Task: estimate the r2SCAN+rVV10 result for a surface Co atom (bonded to 9 Co, and to S of the adsorbate; 0.1 Å above the adsorbate-free surface's top heavy atom; one of 3 alike) beside reacted SOCl2 (split into S (on Co), O (on Co) and 2 × Cl (on Co)) on clean (0001) surface of cobalt (areal coverage of 1.19 per square nanometer) (remark: other products may be lower).
Answer: shortest Co-Co bond distance 2.41 Å, Co-Co bond length (max) 2.51 Å and bond length between surface Co and adsorbate S 2.21 Å